DFT results

intermetallic Na₂Cu₂CaBi₂ (R-3m) was studied in PBEsol, where its V/N equals 24.3 A^3/atom.
Within HSE06, Gd₃AlO (gadolinium aluminum oxide) (P-4m2) (at 3 GPa) is found to have a V/N of 21.2 A^3/atom.
ScPt₃Ge (scandium platinum germanide) (P4mm) was studied in HSE06, where its V/N equals 18.1 A^3/atom.
Within SevenNet-0 (machine-learned potential), Ac2OH4 (R-3m) is found to have a V/N of 14.1 A^3/atom.